InAlSb2 in Pmn21, neutral In-on-Al antisite, 32-atom cell, from the pure elements | DFT-PBEsol | E_form: 0.08 eV